First-principles data

Formula & Space group & System & Theory & Remark & Result \\
\hline
LaVN2 & P31 & oxygen-for-nitrogen substitution, 1 out of 18 & r2SCAN & - & density of states within about 0.4 eV of the Fermi level 0.613 states/eV per atom \\
ScMoB2 & Amm2 & neutral Sc-on-Mo antisite, 28-atom cell, from the pure elements & HSE06 & doubtful: it includes the strain energy of another functional's geometry & formation energy 0.50 eV \\
ordered Rb2AgAsSe0.5S3.5 & P1 & closely spaced dopants & AM05 & doubtful: it includes the strain energy of another functional's geometry & interaction energy of the pair (negative for attraction) -0.010 eV \\
Zr4CuSe4S4(001) slab & F-43m & 10.4 Å slab & r²SCAN+SOC & - & work function 4.59 eV \\
GeSiC & I-4m2 & As substituting for Si, 1 in 10 & LDA & doubtful: it includes the strain energy of another functional's geometry & substitution energy 1.35 eV \\
CaPb4S5 & I4/m & neutral Ca-on-Pb antisite, 40-atom cell & r2SCAN & - & mean outward shift of the defect site's first shell of neighbours -0.085 Å; largest shift of a host atom 0.114 Å \\
ordered In0.625Ga0.375Te0.5Se0.5 & Cm & sheet, 2L & HSE12s & - & calculated smallest direct gap 1.379 eV \\
Y6GaSb2 & P-62m & - & r2SCAN & - & calculated band gap 0.00 eV \\